Task: estimate the DFT-HSE06 result for a (001)-oriented CsCN3O6 surface (P21/c, monoclinic) (terminated by O (out of NO), with N (out of NO), O, NO, O, CsC, O, N, 2 O, N, O, CsC, O, NO, O, NO, NO and O beneath, from the bulk band edges).
Answer: EA 4.03 eV